When an O atom (bonded to 1 Ga and 3 Zn; 2.94 Å from the defect) at interstitial H (charge -1; as H on metal; nearest metals Zn at 1.7 Å, Zn at 1.7 Å, Zn at 2.4 Å, Zn at 3.1 Å and In at 3.1 Å) in amorphous In-Ga-Zn oxide (In:Ga:Zn = 1:3:2) is calculated with LAK on r²SCAN geometries (remark: such values missed their lab check; a learned potential made the glass; usually not the lowest form at this charge; the sign means little, as η is near 1), the quadrupole coupling C_Q of ¹⁷O is -3.43 MHz.